Computed values

Ta2CSb2 [R-3m] / r2SCAN+rVV10 / average interband ε₂ between 800 and 2500 nm 29
Zr10Sn7 [P-31m] / r2SCAN / average interband ε₂ between 800 and 2500 nm 28
Nb3CTe3 [P21/m] / r2SCAN / average interband ε₂ between 800 and 2500 nm 31
ZrTaAl2 [Pnma] / r2SCAN / average interband ε₂ between 800 and 2500 nm 35
rhombohedral Pd6La2B [R-3m] / r2SCAN / average interband ε₂ between 800 and 2500 nm 29
orthorhombic Ru2CrNb3 [Cmmm] / r2SCAN / average interband ε₂ between 800 and 2500 nm 47
rhombohedral WV3Nb2 [R-3m] / r2SCAN / average interband ε₂ between 800 and 2500 nm 44
tetragonal AlNi4La2P3 [P-4m2] / r2SCAN / average interband ε₂ between 800 and 2500 nm 23
tetragonal Pt3ScCa2Ge4 [P-4m2] / r2SCAN / average interband ε₂ between 800 and 2500 nm 29
orthorhombic W10Si3B3 [Fmm2] / r2SCAN / average interband ε₂ between 800 and 2500 nm 70
Ta3SnB2 [P63/mmc] / r2SCAN / average interband ε₂ between 800 and 2500 nm 30
rhombohedral AmLi4As2 [R-3m] / r2SCAN / average interband ε₂ between 800 and 2500 nm 6.1
monoclinic In2Pd8Sb [C2/m] / r2SCAN / average interband ε₂ between 800 and 2500 nm 26
hexagonal MoScB4 [P6/mmm] / r2SCAN / average interband ε₂ between 800 and 2500 nm 24
orthorhombic Ti2ZrGe [Cmcm] / r2SCAN / average interband ε₂ between 800 and 2500 nm 29
hexagonal RhLa2Sr [P63/mmc] / r2SCAN / average interband ε₂ between 800 and 2500 nm 30
orthorhombic Cu5Pd4 [Immm] / r2SCAN / average interband ε₂ between 800 and 2500 nm 31
tetragonal Ga3MgBa [I-4m2] / r2SCAN / average interband ε₂ between 800 and 2500 nm 27
orthorhombic Ga2PtPd6 [Fmmm] / r2SCAN / average interband ε₂ between 800 and 2500 nm 37
orthorhombic La3P [Pnma] / r2SCAN+rVV10 / average interband ε₂ between 800 and 2500 nm 50
tetragonal BiThSb [P4/nmm] / r2SCAN+rVV10 / average interband ε₂ between 800 and 2500 nm 20
SrPd3Ge [Imma] / r2SCAN / average interband ε₂ between 800 and 2500 nm 20
Mg2RuZn [Imm2] / r2SCAN / average interband ε₂ between 800 and 2500 nm 20
Ba2NiAgN [P4/mmm] / r2SCAN / average interband ε₂ between 800 and 2500 nm 16